Computed values

* TaN (tantalum mononitride) (P-62m, no. 189), migration of the Cr interstitial: DFT-r2SCAN Bader atomic charge of chromium in the transition-state configuration 0.14 e, μ(Cr) at the transition state 0.11 Bohr magnetons, relaxation volume at the saddle point 14.3 Å3, shortest Cr–N separation in the transition-state geometry 1.86 Å, shortest Cr–Ta separation in the transition-state geometry 2.04 Å
* Ge–Ge bond cleavage by water in the Ge cluster model Ge(OH)<sub>2</sub>F-GeH<sub>3</sub> in the aqueous phase, +3 explicit H2O, pure H2O, associative: PBE0-D3(BJ)/SMD//B3LYP-D4 (remark: this method missed its lab check; the change with temperature is unreliable; ωB97M-V's barriers for Ge and SiGe are far above those from measured etch rates) lg(k/s⁻¹) per bond from Eyring theory in pure H2O at 80 °C -11.5, lg(k/s⁻¹) per bond from Eyring theory in pure H2O at 160 °C -8.6
* diamond cubic silicon (Fd-3m, no. 227), Se substitutional complexed with an interstitial Cl atom, charge 0, spin 1/2, about Cs symmetry, nucleus: Cl with 1 Si at 2.06 Å, part of the defect, 3.03 Å from the atom with the most spin: DD-PBE0 on HSE06 geometries (remark: probably depends on the cell's size; sensitive to the k-mesh) ³⁵Cl NQCC -28.7 MHz, local spin population from Voronoi analysis 0.017 electrons
* IrAl (Pm-3m, no. 221), Mg at the Al position: DFT-r2SCAN (remark: not checked against measurements; the ideal crystal is unstable in this method) defect formation energy of dissolved Mg, chemical potentials fixed by bulk Mg and bulk Al 0.26 eV
* clean (2×2)-reconstructed AlN(000-1) with aluminum adatoms, reaction AsH3(g) → AsH2* + H* (dissociative adsorption; AsH2 goes to the Al adatom and H to the N rest atom) at an adatom and the nearest rest atom (bare Al and bare N), periodic surface cell, 1.00 nm²: r2SCAN+rVV10 (remark: not checked against measurements) binding energy before reaction (negative if bound) -0.93 eV, energy change on going from the separated reactants to the product -3.14 eV
* fluorine incorporated in place of oxygen in an amorphous oxide of In, Ga and Zn in the atomic ratio 1:4:1, at the oxygen site whose three bonds to gallium measured 1.81, 1.93 and 1.94 Å before defect formation: DD-PBE0 (remark: a learned potential made the glass; not checked against measurements; one site in one model; one of its charges may have a lower form; the ion has left its site, so it's more like an interstitial near a neutral vacancy) transition level (-/+) below E<sub>c</sub> -0.05 eV
* two-atom system of uncharged Lu and Pb in free space, lowest-lying state found, classical elastic scattering, repulsive part of the interaction, Lu initially at rest, vs. Pb lab kinetic energy: scalar-relativistic r2SCAN (remark: not checked against measurements) nuclear stopping cross-section S<sub>n</sub>(E) at E = 218 eV 640 eV Å², nuclear stopping cross-section S<sub>n</sub>(E) at E = 655 eV 1240 eV Å², nuclear stopping cross-section S<sub>n</sub>(E) at E = 2184 eV 2430 eV Å², nuclear stopping cross-section S<sub>n</sub>(E) at E = 6553 eV 4270 eV Å²
* monoclinic zirconium dioxide, N at the O position complexed with Ti at the Zr position, charge-state-specific ground-state geometry: DFT-r2SCAN (remark: its two charges lie on unlike sites or axes; not checked against measurements) transition level (-/2+) above E<sub>v</sub> 1.24 eV, pressure derivative of the (+2/-1) level position above the valence-band maximum 1 meV/GPa, pressure coefficient of E<sub>C</sub> − ε(+2/-1) 0 meV/GPa
* thermal atomic layer deposition of iridium on the Ir(100) surface from CpIr(η4-C4H6) followed by H<sub>2</sub>, doses: 10 Pa for 2 s then 100 Pa for 10 s, with 5 s purges: a mean-field microkinetic model on optB88-vdW//rev-vdW-DF2 (worse than guessing on published processes) (remark: this model missed its lab check; the model has no sink for the precursor's carbon, so any that stays limits growth) T<sub>low</sub> of the atomic layer deposition window, scanned from 50 to 400 °C 250 °C
* CHCCCC(a) → CHCCC(a) + C(a), RuAl(110), Al/Ru termination: harmonic transition-state theory on rev-vdW-DF2 (remark: this method missed its lab check on barriers) log10 k<sub>fwd</sub> (s⁻¹) at 200 °C 2.5, log10 k<sub>fwd</sub> (s⁻¹) at 300 °C 4.4, log10 k<sub>fwd</sub> (s⁻¹) at 400 °C 5.8, log10 of the reverse rate constant in s⁻¹ at 300 °C, per site at unit coverages 0.2
* bare Cu(110) surface, O atom (in CO; bonded to C) of the adsorbed product of the step CoCp(CO)2 → Co(C5H5)(CO)* + CO*, adsorbed at a surface density of 0.93 × 10¹⁴ per cm²: PBEsol ΔSCF on r2SCAN+rVV10 geometries (remark: its lab check passed, but had no case like this; the product may have lower forms) O 1s BE (vs. E<sub>F</sub>, one-point calibration to experiment) 532.91 eV
* reaction Ni(tmeda)Cl<sub>2</sub>* + AlH(CH<sub>3</sub>)<sub>2</sub>* → Ni(tmeda)Cl* + AlH(CH<sub>3</sub>)<sub>2</sub>Cl* on Al-terminated Ni<sub>2</sub>Al<sub>3</sub>(10-11), tmeda: tetramethylethylenediamine: optB88-vdW//rev-vdW-DF2 (remark: this method puts whole depositions too far uphill) reaction energy for separately adsorbed reactants and products -0.45 eV
* protonolysis reaction Si(CH<sub>3</sub>)<sub>4</sub>(g) + CH<sub>3</sub>CH<sub>2</sub>OH(g) → Si(CH<sub>3</sub>)<sub>3</sub>(OCH<sub>2</sub>CH<sub>3</sub>)(g) + CH<sub>4</sub>(g): ωB97M-V//ωB97X-D3(BJ) (remark: this method missed its lab check on activation energies) enthalpy barrier at 298 K with respect to the free reactants on the singlet potential energy surface 184.5 kJ/mol
* bare MgO(100), surface O atom (bonded to 5 Mg, and to Al of the adsorbate; 0.3 Å above the adsorbate-free surface's top heavy atom) beside intact adsorbed AlMe2(OiPr), coverage 0.71 per nm²: r2SCAN ΔSCF on r2SCAN+rVV10 geometries (remark: its lab check passed, but had no case like this) O 1s core ionization energy (relative to the vacuum level of the surface with no adsorbate, calibrated using one experimental peak) 534.85 eV, O 1s binding energy shift relative to the substrate peak 0.98 eV, O 1s initial-state shift vs. the substrate line 1.07 eV, O 1s final-state shift vs. the substrate line -0.09 eV
* amorphous form of Ga<sub>2</sub>O<sub>3</sub>, Ga atom (bonded to 5 O at 1.84 to 2.24 Å), defect-free, melt-quenched sample 5: r2SCAN with semicore states (remark: such values missed their lab check; a learned potential made the glass) ⁷¹Ga QCC (C_Q) -20.9 MHz
* O vacancy near the interface of orthorhombic HfO<sub>2</sub>(100) on amorphous SiO<sub>2</sub>, d = 4.6 Å from interface 2 into a-SiO<sub>2</sub>, local coordination 2 × Si: HISS (remark: one site in one model; a metastable level in HSE06; the same calculation in HSE06 missed its lab check) trap level E<sub>t</sub>(+1/0) referenced to E<sub>V</sub> of orthorhombic HfO<sub>2</sub> 1.43 eV
* amorphous ternary oxide containing gallium and zinc in a mole ratio of 5 to 1, O atom (bonded to 2 Ga and 1 Zn; 3.04 Å from the defect) (the lower in shift of 2 such) at an O vacancy with one H 2.9 Å away (charge -1; as H on metal; the missing O was bonded to 3 Ga; the metals nearest to the vacant site are Ga at 1.5 Å, Ga at 1.6 Å, Ga at 2.1 Å, Ga at 3.1 Å and Ga at 3.5 Å): DFT-r2SCAN (remark: not checked against measurements; a learned potential made the glass; metals trap two of the electrons; without the cell's charged background, about 0.2 eV higher per unit of positive charge; with the core hole its sign may differ) O 1s binding energy shift without final-state effects, relative to the O average in the defect-free film -0.15 eV, O 1s BE shift (initial state only, same atom, defective minus pristine) 0.12 eV
* ZrSi<sub>2</sub> (zirconium disilicide) (Cmcm, no. 63), V_Zr–Cl complex, Cl at Zr vacancy, 3 Zr and 7 Si neighbours, host Si displaced off lattice sites, vacancy formation included, Cl<sub>2</sub> gas and elemental Zr references: RPBE on rescaled r2SCAN geometries (remark: not checked against measurements) E<sub>sol</sub> (no ZPE) 5.26 eV, solution energy with zero-point vibrational energy (ZPVE) evaluated at the r2SCAN level 5.28 eV
* interstitial H atom near the interface of a SiO<sub>2</sub> layer on Si(110), host a-SiO<sub>2</sub>, depth from interface 2: 3.0 Å, bonded neighbors: 1 O at q = +1, 1 Si at q = -1: DFT-HSE06 (remark: one site in one model; one charge is only metastable; its depth differs with its charge; this method missed its lab check; includes rebonding) mass-weighted atomic displacement on charge capture or emission, ΔQ (+1/-1) 5.4 amu^½ Å
* O vacancy in the interface region of SiO<sub>2</sub> on relaxed Si<sub>0.25</sub>Ge<sub>0.75</sub>(001), d = 5.6 Å from interface 2 into a-SiO<sub>2</sub>, local coordination 2 × Si: HISS (remark: one site in one model; shallow levels aren't counted) charge state stable throughout the band gap of Si<sub>0.25</sub>Ge<sub>0.75</sub> 0.00 e
* F-43m GaSb with [C_Sb] = 1.1×10²¹ cm⁻³ (6.25% of Sb sites), periodically arranged neutral impurities, cell dimensions from r2SCAN+rVV10 for the undoped crystal, no spin-orbit interaction: TASK on r2SCAN geometries (remark: not checked against measurements) energy separation of the L valley from the lowest conduction band minimum in the undoped crystal 0.225 eV, doping shift ΔE<sub>L</sub> − ΔE<sub>c</sub> of the CB valley at L relative to the band edge 0.371 eV, height of the valley at 0.81 of the Γ-to-X distance above the bottom of the conduction band in the pure host 0.683 eV
* monoclinic hafnia, Nb at the Hf position complexed with Si at the Hf position, M<sub>tot</sub> = 1 μ_B at q = -2, M<sub>tot</sub> = 2 μ_B at q = -3: HISS (remark: may be a broken-symmetry spin state; the pair isn't bound at some charges; the host also self-traps holes; such values missed their lab check) PL FWHM (0 K, hole capture, initial charge -3) 0.63 eV
* amorphous HfO2 on amorphous InGaZnO4, O atom (bonded to 1 H at 1.00 Å and 2 Ga at 1.89 to 1.95 Å; bonded to the added H; 3.3 Å into the amorphous InGaZnO4 from the interface) at interstitial H (charge +1; 4.0 Å into the amorphous InGaZnO4 from the interface) in a stack: PBEsol ΔSCF on HSE06 geometries (remark: atoms' shifts narrowly missed their lab check; one small model of the interface) O 1s core-level shift relative to the same atom in the defect-free structure 1.79 eV, initial-state component of the O 1s CLS vs. the same atom in the defect-free cell 1.28 eV, O 1s ΔBE, final-state part (with defect minus without, same atom) 0.51 eV
* amorphous Ga-Zn oxide (Ga:Zn = 2:1), Ga atom (bonded to 5 O; 3.55 Å from the defect) at an O vacancy with one H 3.5 Å away (charge -1; as H on metal; the missing O was bonded to 2 Ga and 1 Zn; the metals nearest to the vacant site are Ga at 1.3 Å, Ga at 1.8 Å, Zn at 2.1 Å, Ga at 3.2 Å and Ga at 3.5 Å): DFT-r2SCAN (remark: not checked against measurements; a learned potential made the glass; metals trap two of the electrons; without the cell's charged background, about 0.2 eV higher per unit of positive charge; with the core hole its sign may differ) Ga 1s binding energy shift without final-state effects, relative to the Ga average in the defect-free film 0.03 eV, Ga 1s BE shift (initial state only, same atom, defective minus pristine) 0.10 eV
* amorphous In-Ga-Zn-O (In:Ga:Zn = 5:1:6), O atom (bonded to 2 In and 2 Zn at 2.00 to 2.10 Å), defect-free, melt-quenched sample 5: r2SCAN with semicore states (remark: such values missed their lab check; a learned potential made the glass) ¹⁷O QCC (C_Q) 3.05 MHz
* surface reaction CH<sub>3</sub>OH* → CH<sub>3</sub>O* + H* over Rh(211) in the presence of 1.7 adsorbed acac groups per nm², 1.78 nm² cell, acac: acetylacetonate: rev-vdW-DF2 (remark: this method missed its lab check on clean surfaces' barriers; the barrier may be too high, as the path starts above the reactants' lowest state; the clean surface's cell may differ in width) E<sub>TS</sub>(covered) − E<sub>TS</sub>(clean), both relative to the gas phase 0.08 eV
* the gas-phase oxidative addition CuCl + GeH4 → CuH(GeH3)Cl: ωB97X-D3(BJ) (remark: a species has a lower, rearranged form; a species is a high-lying triplet, not what would really form) Cu Hirshfeld charge (product) 0.38 e
* amorphous GeS<sub>2</sub> network, one N2 molecule, at the limiting aperture of a single model cell, centered 2.45 Å from the closest atom of the undeformed glass, with a nearest contact of 3.10 Å from diffusant N to network S: transition-state theory on r2SCAN+rVV10 (remark: not checked against measurements; a learned potential made the glass; the top is approximate, as no saddle converged; uncertain by an order of magnitude or more; a real film may be far more permeable) log10 permeability coefficient (mol m⁻¹ s⁻¹ Pa⁻¹) for that cell at 25 °C, dilute gas -23.6, log10 permeability coefficient (mol m⁻¹ s⁻¹ Pa⁻¹) for that cell at 200 °C, dilute gas -20.3, log10 permeability coefficient (mol m⁻¹ s⁻¹ Pa⁻¹) for that cell at 400 °C, dilute gas -18.5
* one F atom on free-standing monolayer h-BN with a four-atom hole (one N and its three neighbours): transition-state theory on rev-vdW-DF2 on r2SCAN+rVV10 geometries (remark: not checked against measurements; bonds of the sheet break open; a lower site may be missing; only between two bound sites, not for getting free; leaving the opening costs more; rough, by a factor of ten or more; no tunnelling) log10 of the rate constant in s⁻¹ for crossing the barrier through the sheet from the landing site at 25 °C 1.7, log10 of the rate constant in s⁻¹ for crossing the barrier through the sheet from the landing site at 400 °C 7.8
* WO(CH<sub>3</sub>)F<sub>3</sub> + Al(CH<sub>3</sub>)<sub>3</sub> → WO(CH<sub>3</sub>)<sub>2</sub>F<sub>2</sub> + Al(CH<sub>3</sub>)<sub>2</sub>F (gas-phase ligand exchange): ωB97X-D3(BJ) S(products) − S(reactants) at 298 K and 1 bar 1.7 J/(mol K), zero-point vibrational energy contribution to the heat of reaction 1.7 kJ/mol
* ordered Hf<sub>0.5</sub>Zr<sub>0.5</sub>O<sub>2</sub> (Pc, no. 7), W at the Hf position complexed with a vacancy on the Hf sublattice, polar orthorhombic phase, Hf and Zr in alternate (001) planes, charge -1, spin 1/2, about C1 symmetry, nucleus: O with 1 Hf at 2.12 Å, 1 Zr at 2.15 Å and 1 O at 2.23 Å, with the most spin: r2SCAN on HSE06 geometries (remark: this charge is never the stable one) e²qQ/h for ¹⁷O -13.2 MHz, local spin population from Voronoi analysis 0.797 electrons
* hexagonal gallium(III) nitride, Si at the Ga position complexed with a N interstitial, charge-state-specific ground-state geometry: DD-r2SCAN (remark: the pair may not be bound; not checked against measurements) double donor level (+/2+) above E<sub>v</sub> 1.25 eV, pressure derivative of the (+2/+1) level position above the valence-band maximum -11 meV/GPa, pressure coefficient of E<sub>C</sub> − ε(+2/+1) 48 meV/GPa